Relaxed structures from a DFT study of Mn substituting for Ni at the coincidence interface of NiAl(110) with bcc Ta(110)

They can include metastable forms and reference structures, such as a clean host or a free molecule. Learned potentials proposed many of the starting structures, and made any amorphous part.

A slab (Al48MnNi47Ta36, net moment 3.3 μB), relaxed in r2SCAN with the first 21 atoms held:
132
Lattice="8.5906 0 0 2.8635 8.0993 0 0 0 36.48" pbc="T T F"
Ta 1.503 1.775 13.38
Ta 4.367 1.775 13.38
Ta 7.23 1.775 13.38
Ta 3.086 4.408 13.448
Ta 5.95 4.408 13.448
Ta 8.814 4.408 13.448
Ta 4.67 7.041 13.38
Ta 7.533 7.041 13.38
Ta 10.397 7.041 13.38
Ni 1.654 0.359 15.676
Ni 4.518 0.359 15.676
Ni 7.381 0.359 15.676
Al 3.048 2.416 15.734
Al 5.911 2.416 15.734
Al 8.775 2.416 15.734
Ni 1.654 4.408 15.704
Ni 4.518 4.408 15.704
Ni 7.382 4.408 15.704
Al 3.125 6.4 15.734
Al 5.989 6.4 15.734
Al 8.852 6.4 15.734
Mn 4.046 1.704 4.497
Ta 3.037 0.298 6.525
Ta 0.216 0.36 6.471
Ta 5.925 0.378 6.46
Ta 2.159 3.029 6.455
Ta 7.864 3.049 6.471
Ta 5.038 3.113 6.524
Ta 4.027 5.786 6.48
Ta 6.924 5.752 6.478
Ta 9.768 5.765 6.479
Ta 1.188 1.709 8.733
Ta 6.919 1.702 8.734
Ta 3.081 4.412 8.724
Ta 8.815 4.407 8.716
Ta 7.853 7.109 8.738
Ta 10.708 7.112 8.73
Ta 4.054 1.706 8.752
Ta 5.962 4.42 8.757
Ta 4.97 7.101 8.773
Ta 2.167 3.078 11.046
Ta 5.03 3.073 11.049
Ta 7.896 3.078 11.045
Ta 9.736 5.737 11.039
Ta 0.22 0.359 11.096
Ta 3.086 0.363 11.101
Ta 5.948 0.358 11.096
Ta 4.007 5.735 11.054
Ta 6.872 5.742 11.052
Al 0.222 0.359 17.728
Al 3.087 0.359 17.728
Al 5.95 0.359 17.729
Ni 1.645 2.36 17.749
Ni 4.508 2.361 17.748
Ni 7.372 2.361 17.749
Al 3.086 4.408 17.749
Al 5.95 4.408 17.749
Al 8.814 4.407 17.749
Ni 4.528 6.456 17.745
Ni 7.392 6.456 17.745
Ni 10.255 6.456 17.743
Ni 1.654 0.36 19.765
Ni 4.518 0.359 19.766
Ni 7.382 0.358 19.766
Al 3.083 2.384 19.774
Al 5.948 2.384 19.774
Al 8.811 2.384 19.776
Ni 1.655 4.409 19.774
Ni 4.518 4.408 19.775
Ni 7.382 4.407 19.774
Al 3.089 6.433 19.768
Al 5.953 6.433 19.768
Al 8.817 6.433 19.768
Al 0.223 0.361 21.794
Al 3.087 0.359 21.793
Al 5.949 0.36 21.792
Ni 1.656 2.378 21.805
Ni 4.518 2.38 21.801
Ni 7.38 2.382 21.805
Al 3.088 4.408 21.797
Al 5.949 4.408 21.797
Al 8.814 4.407 21.798
Ni 4.519 6.44 21.788
Ni 7.382 6.435 21.787
Ni 10.246 6.438 21.792
Ni 1.66 0.36 23.818
Ni 4.519 0.356 23.815
Ni 7.375 0.361 23.811
Al 3.097 2.384 23.835
Al 5.94 2.385 23.835
Al 8.813 2.385 23.833
Ni 1.661 4.407 23.818
Ni 4.517 4.412 23.823
Ni 7.377 4.408 23.825
Al 3.086 6.436 23.815
Al 5.95 6.433 23.815
Al 8.814 6.43 23.815
Al 0.222 0.365 25.826
Al 3.089 0.361 25.841
Al 5.948 0.358 25.837
Al 3.089 4.411 25.84
Al 5.948 4.408 25.845
Al 8.814 4.404 25.83
Ni 4.518 6.441 25.847
Ni 7.382 6.428 25.848
Ni 10.245 6.434 25.849
Ni 1.68 2.389 25.865
Ni 4.518 2.385 25.925
Ni 7.357 2.379 25.865
Ni 4.522 0.347 27.837
Ni 1.646 0.361 27.84
Ni 7.383 0.375 27.834
Al 8.813 2.384 27.829
Ni 1.653 4.395 27.838
Ni 4.514 4.422 27.84
Ni 7.391 4.409 27.844
Al 3.081 6.441 27.864
Al 5.95 6.435 27.87
Al 8.819 6.428 27.864
Al 3.121 2.377 27.972
Al 5.915 2.392 27.972
Ni 1.564 2.382 29.765
Ni 7.472 2.387 29.765
Ni 4.5 6.356 29.789
Ni 10.246 6.434 29.778
Ni 7.4 6.512 29.789
Al 3.034 0.351 29.917
Al 5.989 0.383 29.916
Al 3.048 4.385 29.918
Al 6.002 4.418 29.918
Al 0.231 0.33 29.99
Al 8.806 4.44 29.991
